When an interstitial silver atom in GeHf3N in Cmcm, orthorhombic is calculated with DFT (r2SCAN) (remark: with the framework broken), the E_bind (single Ag interstitial) is -6.16 eV. We ran DFT (r2SCAN) on an interstitial silver atom in O8SnTi3 in P2, monoclinic (remark: with one Ti atom pushed out of its site) and found that its E_bind (single Ag interstitial) is -3.72 eV and its volume occupied by a single inserted Ag atom is 22.8 Å^3. When an interstitial silver atom in zinc silicate-II is calculated with DFT (r2SCAN), the E_bind (single Ag interstitial) is -3.32 eV, the volume occupied by a single inserted Ag atom is 31.4 Å^3 and the change in total magnetic moment of the cell on adding one Ag atom is 0.00 Bohr magnetons.